transition-state theory on HSE06-D3(BJ)//r²SCAN+rVV10 predicts that the reaction O-SiH3* + N2H4 → O-SiH2(NHNH2)* + H2 (co-reactant's ligand exchange; following O-H* + SiH3(NiPr2) → O-SiH3* + HNiPr2; the grafted Si is bonded to one O of the surface) on α-cristobalite SiO2(101) with 4.9 single silanols per nm² (1.63 nm² cell) (remark: r2SCAN+rVV10 missed its lab check on barriers; a higher saddle may lie on the way) has a log10 of the rate of crossing the barrier in s⁻¹ (from the gas at 1 Torr, per free site, 100 °C) of -6.2, a log10 of the rate of crossing the barrier in s⁻¹ (from the gas at 1 Torr, per free site, 200 °C) of -4.9, a log10 of the rate of crossing the barrier in s⁻¹ (from the gas at 1 Torr, per free site, 300 °C) of -4.0, a log10 of the rate of crossing the barrier in s⁻¹ (from the gas at 1 Torr, per free site, 400 °C) of -3.4, a log10 of the rate constant of crossing the barrier in s⁻¹ (from the adsorbed state, 100 °C) of -6.1 and a log10 of the rate constant of crossing the barrier in s⁻¹ (from the adsorbed state, 200 °C) of -2.3. transition-state theory on r²SCAN+rVV10 gives the reaction C-H* + HfCl4 → C-HfCl3* + HCl (ligand exchange on a hydrogen-ended surface) on diamond(111), with one H on each top C atom (0.88 nm² cell) (remark: not checked against measurements) a log10 of the rate of crossing the barrier in s⁻¹ (from the gas at 1 Torr, per free site, 100 °C) of -42.5, a log10 of the rate of crossing the barrier in s⁻¹ (from the gas at 1 Torr, per free site, 200 °C) of -33.3, a log10 of the rate of crossing the barrier in s⁻¹ (from the gas at 1 Torr, per free site, 300 °C) of -27.3, a log10 of the rate of crossing the barrier in s⁻¹ (from the gas at 1 Torr, per free site, 400 °C) of -23.1, a log10 of the rate constant of crossing the barrier in s⁻¹ (from the adsorbed state, 100 °C) of -35.7 and a log10 of the rate constant of crossing the barrier in s⁻¹ (from the adsorbed state, 200 °C) of -25.6. transition-state theory on HSE06-D3(BJ)//r²SCAN+rVV10 with a ωB97M-V cluster correction gives the etch step (*Ge)3GeF + H2O(g) → (*Ge)2GeF(OH) + *GeH (H2O breaking the Ge-Ge back bond) on Ge(111), with one H on each top Ge atom (1.25 nm² cell) (remark: r2SCAN+rVV10 missed its lab check on barriers) a log10 of the rate of crossing the barrier in s⁻¹ (from the gas at 1 Torr, per free site, 25 °C) of -27.6, a log10 of the rate of crossing the barrier in s⁻¹ (from the gas at 1 Torr, per free site, 250 °C) of -14.8, a log10 of the rate of crossing the barrier in s⁻¹ (from the gas at 1 Torr, per free site, 600 °C) of -7.8, a log10 of the rate constant of crossing the barrier in s⁻¹ (from the adsorbed state, 25 °C) of -23.0, a log10 of the rate constant of crossing the barrier in s⁻¹ (from the adsorbed state, 250 °C) of -8.5 and a log10 of the rate constant of crossing the barrier in s⁻¹ (from the adsorbed state, 600 °C) of -0.8. transition-state theory on RPBE//r²SCAN+rVV10 predicts that the etch step (*Si)2SiCl2 + Cl(g) → (*Si)SiCl3 + *Si• (Cl• breaking the Si-Si back bond; once the site has reacted with 1 Cl2) on (2×1) Si(100) with Cl on every dimer atom, one each (1.18 nm² cell) (remark: r2SCAN+rVV10 missed its lab check on barriers; includes the strain of a crowded layer; semilocal DFT tends to lower or remove radicals' barriers; the path was followed in a higher electronic state; the saddle may be that of another motion; without the halogen atom's spin-orbit coupling) has a log10 of the rate of crossing the barrier in s⁻¹ (from the gas at 1 Torr, per free site, 600 °C) of 3.1. transition-state theory on ωB97M-V//r²SCAN+rVV10 predicts that the reaction N-MoCl4* + N2H4 → N-MoCl3(NHNH2)* + HCl (co-reactant's ligand exchange; following N-H* + MoCl5 → N-MoCl4* + HCl; the grafted Mo is bonded to one N of the surface; one surface proton has also moved) on β-phase Si3N4(0001) with surface group densities of 6.0 nm⁻² (NH2) and 6.0 nm⁻² (NH) (1.50 nm² cell) (remark: r2SCAN+rVV10 missed its lab check on barriers; a lower path may exist; the products lie above the transition state; the saddle may be that of another motion) has a log10 of the rate of crossing the barrier in s⁻¹ (from the gas at 1 Torr, per free site, 200 °C) of 0.1, a log10 of the rate of crossing the barrier in s⁻¹ (from the gas at 1 Torr, per free site, 300 °C) of 0.4, a log10 of the rate of crossing the barrier in s⁻¹ (from the gas at 1 Torr, per free site, 400 °C) of 0.7, a log10 of the rate constant of crossing the barrier in s⁻¹ (from the adsorbed state, 100 °C) of -1.2, a log10 of the rate constant of crossing the barrier in s⁻¹ (from the adsorbed state, 200 °C) of 1.9 and a log10 of the rate constant of crossing the barrier in s⁻¹ (from the adsorbed state, 300 °C) of 3.9. transition-state theory on RPBE//r²SCAN+rVV10 gives the etch step (*Ge)(*GeH)(*Si)Si(OH) + H2O(g) → (*Ge)(*GeH)Si(OH)2 + *SiH (H2O breaking the Si-Si back bond) on Si0.5Ge0.5(100) fully covered by OH–Si–Ge–H dimers, with the adsorbates on alternating sides of the row (at the Si that starts bonded to O at 1.66, Si at 2.36, Ge at 2.40 and Ge at 2.47 Å, whose 2.36 Å bond breaks, 1.22 nm² cell) (remark: r2SCAN+rVV10 missed its lab check on barriers; one random arrangement of the alloy) a log10 of the rate of crossing the barrier in s⁻¹ (from the gas at 1 Torr, per free site, 25 °C) of -24.3, a log10 of the rate of crossing the barrier in s⁻¹ (from the gas at 1 Torr, per free site, 250 °C) of -13.2, a log10 of the rate of crossing the barrier in s⁻¹ (from the gas at 1 Torr, per free site, 600 °C) of -7.2, a log10 of the rate constant of crossing the barrier in s⁻¹ (from the adsorbed state, 25 °C) of -16.7 and a log10 of the rate constant of crossing the barrier in s⁻¹ (from the adsorbed state, 250 °C) of -4.3. transition-state theory on RPBE//r²SCAN+rVV10 gives the reaction Si2H6(g) + H* → SiH3* + SiH4(g) (exchange with a surface group; the molecule's Si atom bonds to the surface group's H atom, and the rest of the molecule stays on the surface) at a surface P atom on InP(001)-(2×2):H (one H on each dimer, 1.39 nm² cell) (remark: not checked against measurements) a log10 of the rate of crossing the barrier in s⁻¹ (from the gas at 1 Torr, per free site, 400 °C) of -11.8, a log10 of the rate of crossing the barrier in s⁻¹ (from the gas at 1 Torr, per free site, 550 °C) of -9.2 and a log10 of the rate of crossing the barrier in s⁻¹ (from the gas at 1 Torr, per free site, 700 °C) of -7.3. transition-state theory on rev-vdW-DF2//r²SCAN+rVV10 predicts that the ligand transfer F* + SiCl4 → Cl* + SiFCl3, which hands Cl to a top Al atom (originally bonded to 2 O and 2 F) on fluorinated α-Al2O3(0001) with 10.2 F/nm² (1.37 nm² cell) (remark: r2SCAN+rVV10 missed its lab check on barriers; the starting site has a lower form) has a log10 of the rate of crossing the barrier in s⁻¹ (from the gas at 1 Torr, per free site, 150 °C) of -2.7, a log10 of the rate of crossing the barrier in s⁻¹ (from the gas at 1 Torr, per free site, 250 °C) of -2.0, a log10 of the rate of crossing the barrier in s⁻¹ (from the gas at 1 Torr, per free site, 350 °C) of -1.5, a log10 of the rate constant of crossing the barrier in s⁻¹ (from the adsorbed state, 150 °C) of 6.3, a log10 of the rate constant of crossing the barrier in s⁻¹ (from the adsorbed state, 250 °C) of 7.4 and a log10 of the rate constant of crossing the barrier in s⁻¹ (from the adsorbed state, 350 °C) of 8.1. transition-state theory on HSE06-D3(BJ)//r²SCAN+rVV10 gives the reaction O-Hf(NMe2)3* + H2O → O-Hf(NMe2)2(OH)* + HNMe2 (co-reactant's ligand exchange; following O-H* + Hf(NMe2)4 → O-Hf(NMe2)3* + HNMe2; the grafted Hf is bonded to two O of the surface) on hydroxylated monoclinic HfO2(-111) with 2.3 terminal and 2.3 bridging OH/nm² (1.31 nm² cell) (remark: r2SCAN+rVV10 missed its lab check on barriers; the barrier may be largely the molecule's release from another site) a log10 of the rate of crossing the barrier in s⁻¹ (from the gas at 1 Torr, per free site, 300 °C) of 0.1, a log10 of the rate of crossing the barrier in s⁻¹ (from the gas at 1 Torr, per free site, 400 °C) of 0.4, a log10 of the rate constant of crossing the barrier in s⁻¹ (from the adsorbed state, 100 °C) of -5.5, a log10 of the rate constant of crossing the barrier in s⁻¹ (from the adsorbed state, 200 °C) of -1.6, a log10 of the rate constant of crossing the barrier in s⁻¹ (from the adsorbed state, 300 °C) of 1.0 and a log10 of the rate constant of crossing the barrier in s⁻¹ (from the adsorbed state, 400 °C) of 2.8. transition-state theory on rev-vdW-DF2//r²SCAN+rVV10 gives the reaction C2H2(g) → C2H2* (addition to dangling bonds; one C atom bonds to the bare site) at a bare Si atom at a step's edge on otherwise H-covered 4H-SiC(000-1) with bilayer steps (a neighbouring Si bears H, 2.62 nm² cell) (remark: r2SCAN+rVV10 missed its lab check on barriers; a lower path may exist) a log10 of the rate of crossing the barrier in s⁻¹ (from the gas at 1 Torr, per free site, 1100 °C) of 4.4, a log10 of the rate of crossing the barrier in s⁻¹ (from the gas at 1 Torr, per free site, 1350 °C) of 4.4 and a log10 of the rate of crossing the barrier in s⁻¹ (from the gas at 1 Torr, per free site, 1600 °C) of 4.4. transition-state theory on r²SCAN+rVV10 gives the ligand transfer O* + CCl4 → O-CCl3* + Cl*, which hands Cl to a top In atom (originally bonded to 5 O) on bare bixbyite In2O3(111) surface (1.78 nm² cell) (remark: not checked against measurements; a lower path may exist; the ligand ends on another atom) a log10 of the rate of crossing the barrier in s⁻¹ (from the gas at 1 Torr, per free site, 150 °C) of 4.3, a log10 of the rate of crossing the barrier in s⁻¹ (from the gas at 1 Torr, per free site, 250 °C) of 3.9, a log10 of the rate of crossing the barrier in s⁻¹ (from the gas at 1 Torr, per free site, 350 °C) of 3.7, a log10 of the rate constant of crossing the barrier in s⁻¹ (from the adsorbed state, 150 °C) of 5.5, a log10 of the rate constant of crossing the barrier in s⁻¹ (from the adsorbed state, 250 °C) of 7.0 and a log10 of the rate constant of crossing the barrier in s⁻¹ (from the adsorbed state, 350 °C) of 8.0.